Q: What does r2SCAN meta-GGA give for AlHfTaO6 (P42nm, tetragonal) (keeping the AlGeTaO6 lattice)?
A: The harmonic mean of the directional hole effective masses is 1.829 m₀.